First-principles data

HgGa2O4 (Fd-3m) (compare: mixture) was studied in RPBE, where its V_0 (RPBE) equals 12.61 Å³/atom and its RPBE formation energy equals -1.158 eV/atom.
CuTcSc2 (Fm-3m) (compare: elements) was studied in RPBE, where its V_0 (RPBE) equals 17.52 Å³/atom and its RPBE formation energy equals -0.223 eV/atom.
ZnHf2Ge2As2 (P-4m2) (compare: mixture) was studied in RPBE, where its V_0 (RPBE) equals 19.57 Å³/atom and its RPBE formation energy equals -0.482 eV/atom.
Within RPBE, PtAg3 (Pm-3m) (compare: mixture) is found to have a V_0 (RPBE) of 17.71 Å³/atom and a RPBE formation energy of 0.013 eV/atom.
KMoO3 (Pm-3m) (compare: mixture) was studied in RPBE, where its V_0 (RPBE) equals 12.62 Å³/atom, its RPBE formation energy equals -1.833 eV/atom and its highest RPBE on-site magnetic moment equals 0.00 Bohr magnetons.
LiAg3 (Pm-3m) (compare: elements) was studied in RPBE, where its V_0 (RPBE) equals 17.92 Å³/atom and its RPBE formation energy equals -0.143 eV/atom.
InGa4N5 (I-4) (compare: mixture) was studied in RPBE, where its V_0 (RPBE) equals 12.82 Å³/atom and its RPBE formation energy equals -0.166 eV/atom.
Within RPBE, Ga2Ge3O9 (Cm) (compare: mixture) is found to have a V_0 (RPBE) of 11.36 Å³/atom and a RPBE formation energy of -1.474 eV/atom.